1. Ba2LuAsO6 (space group Fm-3m): r2SCAN wavenumber of the lowest-lying optical phonon at the Brillouin zone centre (negative if imaginary) 127.5 cm⁻¹, average electronic part of the relative permittivity 4.209, isotropically averaged refractive index n(λ → ∞) 2.052, Δn (ne − no) 0.000
2. LiCuHfBr6 (space group R3), +1.5% shear strain between [1-100] and [0001]: r²SCAN+D3(BJ) wavenumber of the lowest-lying optical phonon at the Brillouin zone centre (negative if imaginary) 49.32 cm⁻¹
3. VPbO2H (space group No. 123): r2SCAN (remark: not the ground state) wavenumber of the lowest-lying optical phonon at the Brillouin zone centre (negative if imaginary) -125.1 cm⁻¹
4. Ga2InSb3 (space group No. 119): PBEsol wavenumber of the lowest-lying optical phonon at the Brillouin zone centre (negative if imaginary) 41.15 cm⁻¹, isotropic average of the lattice thermal conductivity tensor at 300 K 11.63 W/(m K), in-plane (⊥ c) lattice thermal conductivity at 300 K 12.54 W/(m K), c-axis lattice thermal conductivity at 300 K 9.811 W/(m K), directionally averaged lattice thermal conductivity at 300 K without isotope scattering 11.75 W/(m K)
5. Ag2MgSiSSe3 (space group No. 8): PBEsol wavenumber of the lowest-lying optical phonon at the Brillouin zone centre (negative if imaginary) 36.24 cm⁻¹
6. NaMg3ZnPAs2 (space group Pmm2): PBEsol wavenumber of the lowest-lying optical phonon at the Brillouin zone centre (negative if imaginary) -30.86 cm⁻¹
7. L12 Ir3Zr (space group No. 221): MACE-MPA-0 (machine-learned potential) wavenumber of the lowest-lying optical phonon at the Brillouin zone centre (negative if imaginary) 99.81 cm⁻¹
8. RhSrGe3 (space group No. 107), at 7.5 gigapascals: PBEsol wavenumber of the lowest-lying optical phonon at the Brillouin zone centre (negative if imaginary) 108.9 cm⁻¹
9. NbRb2CsSe3Te (space group No. 8), +3% strain applied along the [010] axis: HSE06 wavenumber of the lowest-lying optical phonon at the Brillouin zone centre (negative if imaginary) 22.45 cm⁻¹
10. RuWSiGe3 (space group No. 8): PBEsol wavenumber of the lowest-lying optical phonon at the Brillouin zone centre (negative if imaginary) 117.4 cm⁻¹
11. Ba2Zn2SiPb (space group No. 187), [1-100], [11-20] shear strain component = +1.5%: PET-OMat-S (machine-learned potential) wavenumber of the lowest-lying optical phonon at the Brillouin zone centre (negative if imaginary) 15.29 cm⁻¹
12. ZnSn2HgTe4 (space group No. 12): r2SCAN wavenumber of the lowest-lying optical phonon at the Brillouin zone centre (negative if imaginary) 36.27 cm⁻¹